First-principles data

(101)-oriented alpha-cristobalite SiO<sub>2</sub> with a silanol number of 4.9 OH/nm2 (all single silanols), reaction O-W(NtBu)2(NMe2)* + H → O-W(NtBu)2(NMeCH2)* + H2 (hydrogen abstraction by a radical; following O-H* + W(NtBu)2(NMe2)2 → O-W(NtBu)2(NMe2)* + HNMe2; the grafted W is bonded to one O of the surface), cell area 1.63 nm² by r2SCAN+rVV10 (remark: no other adsorption site was searched) => zero-point correction to the adsorption energy before reaction 0.01 eV
zinc-blende SiC, Cr at the Si position (Cr<sub>Si</sub>), 3C polytype, charge +1, spin 1/2, about D2d symmetry, nucleus: C with 4 Si at 1.88 to 1.90 Å, 4.74 Å from the atom with the most spin, mean of 4 alike by DD-PBE0 on HSE06 geometries => isotropic ¹³C hyperfine coupling a -0.89 MHz, axial ¹³C hyperfine coupling b (A∥ = a + 2b) -0.41 MHz, net spin on the atom (in its Voronoi cell) -0.006 electrons
O<sub>3</sub> adsorbed on GaN(10-10) with one OH on each top Ga and one H on each top N, 1.01 intact molecules per nm² by r2SCAN+rVV10 => deformation energy of the surface 0.03 eV, deformation energy of the adsorbate 0.01 eV, interaction energy of the deformed adsorbate and surface -0.53 eV, nonlocal dispersion term of the adsorption energy -0.18 eV, zero-point energy change on adsorption 0.03 eV, highest harmonic wavenumber of the adsorbate 1196 cm-1
gaseous RhH(SiH2Cl)Cl(PF3)3 by ωB97X-D3(BJ) => dipole moment 2.37 D
clean InAs(110) surface, etch step *AsH + HF(g) → F (on 1 In) + *AsH-H (HF splitting its H-F bond; once the site has reacted with 1 HF), cell area 1.57 nm² by r2SCAN+rVV10 (remark: not checked against measurements) => adsorption energy before reaction (negative if bound) -1.20 eV
baddeleyite-type HfO<sub>2</sub>, W–Sr defect pair (W<sub>Hf</sub>–Sr<sub>Hf</sub>), charge -2, spin 1, about C1 symmetry, nucleus: Sr with 7 O at 2.27 to 2.47 Å, part of the defect, 3.34 Å from the atom with the most spin by HSE06 hybrid DFT (remark: the isotropic part lacks core polarization) => isotropic ⁸⁷Sr hyperfine coupling a -0.87 MHz, axial ⁸⁷Sr hyperfine coupling b (A∥ = a + 2b) -0.14 MHz
bilayer of GaSe-type GaInSe2 (Se-Ga-In-Se from the bottom) on ZrSe2 sliding from AbC AbbA to AbC BccB stacking, atomic planes listed from the bottom, A/B/C for anions, layers strained to share one in-plane unit cell by r2SCAN+rVV10 (remark: not checked against measurements) => lattice constant 3.832 Å, biaxial strain of the ZrSe2 layer 1.07 %, biaxial strain of the GaSe-type GaInSe2 (Se-Ga-In-Se from the bottom) layer -1.04 %, magnitude of the electrostatic potential step across a lone GaSe-type GaInSe2 layer on this lattice 0.293 V, change in the electrostatic potential step (vacuum above minus below) -29.5 mV, switchable 2D polarization (half the magnitude of the change in the vertical dipole per area) 0.131 pC/m
CH<sub>2</sub>CHNH<sub>2</sub> surface species on a Ni<sub>2</sub>Al<sub>3</sub>(10-11) slab with aluminum termination by RPBE//rev-vdW-DF2 (remark: the same calculation in rev-vdW-DF2 missed its lab check) => adsorption energy (negative if bound) -1.54 eV, formation energy (against CH4(g), NH3(g) and H2(g)) 1.48 eV